Calculated properties

DFT (r2SCAN) gives the (111) facet of cubic Pd2P [No. 225] (16.3 Å thick layer) a work function of 4.35 eV. DFT (PBEsol) predicts that the (010) surface of Ca3Ni2Sn4 [C2/m] (4.6 Å film) has a work function of 3.68 eV. DFT (PBEsol) predicts that the (10-10) facet of trigonal Ag2Au7 [No. 162] (8.6 Å thick layer) has a work function of 4.81 eV. DFT (PBEsol) gives the (100) facet of orthorhombic PdMgCa [No. 62] (14.5 Å thick layer) a work function of 3.83 eV. DFT (PBEsol) gives the (100) facet of tetragonal Ga3NiSr [No. 107] (6.4 Å thick layer) a work function of 3.67 eV. hybrid DFT (HSE06) gives the (100) facet of tetragonal Nb2ZrN [No. 129] (9.8 Å thick layer) a work function of 3.30 eV. DFT (LDA) predicts that the (11-20) facet of hexagonal PtSrSb [No. 187] (6.8 Å thick layer) has a work function of 4.01 eV. DFT (LDA) predicts that the (100) facet of orthorhombic Sc2Se [No. 62] (3.6 Å thick layer) has a work function of 3.69 eV. DFT (r2SCAN) predicts that the (10-11) facet of monoclinic Zr2Mg [No. 12] (13.7 Å thick layer) has a work function of 3.76 eV. rev-vdW-DF2 predicts that the (10-10) surface of La2RhAs2 [P63/mmc] (11.0 Å film) has a work function of 3.26 eV. hybrid DFT (HSE06) gives the (010) surface of Sc6NiZn5 [Cmmm] (13.9 Å film) a work function of 3.84 eV. r2SCAN+SOC gives the (001) facet of orthorhombic PdScSi [No. 62] (11.2 Å thick layer) a work function of 3.35 eV. DFT (LDA) predicts that the (10-10) facet of trigonal Sn2Cu3Ni6Sb [No. 164] (10.8 Å thick layer) has a work function of 4.88 eV. DFT (LDA) gives the (001) facet of orthorhombic PtPu [No. 63] (12.7 Å thick layer) a work function of 3.67 eV. hybrid DFT (HSE06) gives the (010) facet of monoclinic NbZr5C6 [No. 12] (4.9 Å thick layer) a work function of 3.30 eV. DFT (PBEsol) predicts that the (100) surface of Co4PtNi8 [C2/m] (11.7 Å film) has a work function of 4.58 eV. r2SCAN+SOC gives the (100) facet of tetragonal NbTe4 [No. 124] (13.0 Å thick layer) a work function of 4.90 eV. DFT (r2SCAN) predicts that the (110) facet of tetragonal RuMo2V3 [No. 123] (4.3 Å thick layer) has a work function of 4.52 eV. r2SCAN+SOC predicts that the (010) facet of orthorhombic Ir2CaB2 [No. 70] (4.6 Å thick layer) has a work function of 4.28 eV. DFT (PBEsol) predicts that the (100) facet of orthorhombic CoMoP [No. 62] (8.6 Å thick layer) has a work function of 4.96 eV. optB88-vdW gives the (100) facet of tetragonal PtIr2 [No. 139] (9.6 Å thick layer) a work function of 5.33 eV. N12 predicts that the (001) surface of Ir2Si [Pnma] (3.8 Å film) has a work function of 4.58 eV. DFT (PBEsol) gives the (010) facet of orthorhombic In2Ca2SrGe [No. 63] (11.7 Å thick layer) a work function of 2.78 eV. hybrid DFT (HSE06) gives the (100) surface of Cu3In [I4/mmm] (3.8 Å film) a work function of 4.13 eV.